Task: estimate the r2SCAN+rVV10 result for DyTiO3Cl (C2/m).
Answer: D_calc 5.54 g/cm3 and formation energy with respect to competing phases -16 meV/atom

Q: What does DFT (r2SCAN) give for the (001) face of ordered TaGa1.5Al1.5 (P-4m2)?
A: The specific surface energy is 1.75 J m-2.

Q: What does DFT (r2SCAN) give for double perovskite Ca2ScNbO6?
A: The lattice thermal conductivity along the a axis at 300 K from the Boltzmann transport equation with r2SCAN is 5.00 W/(m K), the r2SCAN lattice thermal conductivity κ_L in the b direction at 300 K from the phonon Boltzmann equation is 4.73 W/(m K), the lattice contribution to the c-axis thermal conductivity at 300 K from Boltzmann transport theory at the r2SCAN level is 5.20 W/(m K), the phonon mean free path at which the normalized cumulative κ_L reaches 0.5 (BTE with r2SCAN, T = 300 K) is 27.3 nm, the lattice contribution to the thermal conductivity at 300 K (directional average, single isotope per element, r2SCAN + BTE) is 5.00 W/(m K) and the τ_4ph⁻¹/τ_tot⁻¹ for heat-carrying modes (r2SCAN-BTE, T = 300 K) is 10.7 %.

Q: What does DFT (r2SCAN) give for CuInSnSe4 (I-4)?
A: The bulk modulus is 33 GPa.

Q: What does r2SCAN+rVV10 give for Ag2HgSiSe2S2 (C2)?
A: The net spin moment is 0.00 μB per atom.

Q: What does RPBE give for LaCo5Ge3 (Cmcm) (compare: mixture)?
A: The V_RPBE is 15.44 Å3/atom, the energy of formation E_f at the RPBE level is -0.299 eV per atom and the maximum local magnetic moment (RPBE) is 1.06 μ_B.

Q: What does G0W0 from r2SCAN give for ZrCuSn (Pnma)?
A: The hot-electron lifetime at 2 eV (G0W0) is 5.4 fs, the G0W0 electron inelastic scattering length at 2 eV is 1.6 nm, the G0W0 electron inelastic scattering length at 5 eV is 0.6 nm, the G0W0 hole lifetime at 2 eV is 7.4 fs and the hot-hole inelastic mean free path λ_h at 2 eV from one-shot GW is 2.6 nm.

Q: What does BSE on r2SCAN give for buetschliite (K2Ca(CO3)2)?
A: The C K-edge XLD is 26.20 Mb and the BSE core-exciton binding energy of the first C K-edge peak is 6.1 eV.